Simulation summary

Formula & Symmetry & System & Method & Remark & Result \\
\hline
diamond cubic Si & Fd-3m & Pt on Si's site next to Sn on Si's site, charge +1, spin 1/2, about Cs symmetry, nucleus: Si with 4 Si at 2.34 to 2.36 Å, 6.14 Å from the atom with the most spin, mean of 2 alike & HSE06 & the isotropic part lacks core polarization & weakest principal silicon-29 hyperfine coupling -14.2 MHz; median-magnitude eigenvalue of A(²⁹Si) -15.1 MHz; ²⁹Si HF tensor principal value Aii (largest in magnitude) -30.4 MHz \\
splitting of surface-bound CH3CH2I into surface-bound CH3CHI and H on the iridium (111) surface already carrying 1.9 cyclopentadienyl ligands per square nanometer & - & simulation cell of 1.61 nm² in the surface plane & rev-vdW-DF2 & this method missed its lab check on clean surfaces' barriers; the layer has a lower arrangement that the search missed; further bonds break past the saddle & transition-state energy relative to the adsorbed reactant 1.02 eV; activation energy of the reverse reaction from the separately adsorbed products 1.20 eV \\
tetragonal rutile tin dioxide & - & substitutional Ca on the Sn site (CaSn), charge 0, spin 1, about C2v symmetry, nucleus: Sn with 6 O at 2.00 to 2.13 Å, 2.13 Å from the atom with the most spin, mean of 2 alike & PBEsol on HSE06 geometries & - & net unpaired spin inside the atomic Voronoi polyhedron -0.006 electrons \\
hydroxylated α-Al2O3(0001) (15.3 bridging OH/nm²) & - & surface O atom (bonded to H and 2 Al, and to Ir of the adsorbate; donating an H bond to O; 0.1 Å above the adsorbate-free surface's top heavy atom; one of 2 alike) beside the adsorbed product of the step O-H* + Ir(acac)3 → O-Ir(acac)2* + Hacac, 0.73 nm⁻² coverage & HSE06 ΔSCF on r2SCAN+rVV10 geometries & its lab check passed, but had no case like this; the product may have lower forms & O 1s binding energy (referenced to the vacuum level of the adsorbate-free surface, calibrated to one measured line) 536.09 eV; O 1s binding energy shift relative to the substrate peak 1.94 eV \\
NO adsorbed on Hf/N-terminated HfN(100) & - & - & r2SCAN+rVV10//rev-vdW-DF2 & the same calculation in rev-vdW-DF2 missed its lab check on binding energies & harmonic-oscillator adsorption free energy at 10 Pa, 200 °C -2.08 eV; harmonic-oscillator adsorption free energy at 10 Pa, 300 °C -1.83 eV; harmonic-oscillator adsorption free energy at 10 Pa, 400 °C -1.57 eV \\
Mo5Si3 (pentamolybdenum trisilicide) & I4/mcm, no. 140 & structure type W5Si3, shear plane (010), shear direction [001], other σij = 0 & r2SCAN & - & bond distance r_Mo–Si (bond with the largest elongation, shear strain 0%) 2.801 Å; bond distance r_Mo–Si (bond with the largest elongation, shear strain 1.4%) 2.820 Å; bond distance r_Mo–Si (bond with the largest elongation, shear strain 3.5%) 2.849 Å; bond distance r_Mo–Si (bond with the largest elongation, shear strain 7%) 2.903 Å; bond distance r_Mo–Si (bond with the largest elongation, shear strain 10.5%) 2.963 Å; bond distance r_Mo–Si (bond with the largest elongation, shear strain 14%) 3.035 Å \\
rutile GeO2 & P42/mnm & Ru on Ge's site, charge 0, spin 1, about D2h symmetry, nucleus: O with 3 Ge at 1.87 to 1.92 Å, 3.46 Å from the atom with the most spin, mean of 4 alike & r2SCAN on HSE06 geometries & in a test radical the isotropic part was over 25% off the all-electron value & ¹⁷O isotropic hyperfine coupling constant -1.62 MHz; anisotropic part b of the ¹⁷O hyperfine interaction (A∥ = a_iso + 2b) -0.34 MHz \\
gaseous SbMe2(OiPr) & - & name: isopropoxodimethylantimony & G0W0@ωB97X-D3(BJ)//ωB97X-D3(BJ) & not checked against measurements & binding energy of the occupied level numbered 14 from the HOMO, degenerate sets counted once 22.1 eV; binding energy of the occupied level numbered 15 from the HOMO, degenerate sets counted once 22.7 eV; binding energy of the occupied level numbered 16 from the HOMO, degenerate sets counted once 24.3 eV; binding energy of the occupied level numbered 17 from the HOMO, degenerate sets counted once 29.9 eV \\
reaction CH3C(O)OOH + SiH3(NH2) → CH3COOH + SiH2(OH)(NH2) in aqueous solution & - & solutes in molecular (undissociated) form, 1 M in pure water, implicit solvation only & DLPNO-CCSD(T)/CBS//B3LYP-D4 plus ωB97M-V/SMD solvation & checked against only a few measurements & Gibbs free energy change for the reaction at 25 °C -451.5 kJ/mol \\
AlN (aluminum nitride) & - & substitutional Ir on the Al site (IrAl), charge -1, spin 3/2, about C3v symmetry, nucleus: Al with 4 N at 1.89 Å, 5.12 Å from the atom with the most spin & r2SCAN on HSE06 geometries & - & ²⁷Al CQ 0.85 MHz; net unpaired spin inside the atomic Voronoi polyhedron 0.004 electrons \\
reaction Ti(CH3CH(CH3)O)2* → Ti(CH3CH(CH3)O)(CH3C(CH3)O)* + H* on Si/Ti-terminated Ti5Si3(0001) & - & - & harmonic transition-state theory on r2SCAN+rVV10//rev-vdW-DF2 & the same calculation in rev-vdW-DF2 missed its lab check on barriers; run without spin, with rev-vdW-DF2's change with spin added; the program warned about an electronic state & log₁₀ of the forward rate constant kf (s⁻¹) at 200 °C 10.5; log₁₀ of the forward rate constant kf (s⁻¹) at 300 °C 10.9; log₁₀ of the forward rate constant kf (s⁻¹) at 400 °C 11.2; base-10 logarithm of the per-site reverse rate constant in s⁻¹ at 300 °C and unit coverages -0.7 \\
Mo (molybdenum) & Im-3m, no. 229 & interstitial sulfur atom at a ⟨100⟩-type edge dislocation, slip vector ⟨100⟩ on (011), line sense along ⟨011⟩, one defect per 8.9 Å of dislocation length & RPBE on PBEsol geometries & the same calculation in r2SCAN missed its lab check in other metals & Eb to the dislocation, positive if attractive 5.77 eV \\